First-principles data

tetragonal BaHfN<sub>2</sub> (space group No. 129) (temperature: 1200, phases: crystal) was studied in r²SCAN+rVV10, where its crystal volume V at T = 1200 K from ab initio MD equals 18.27 A^3/atom.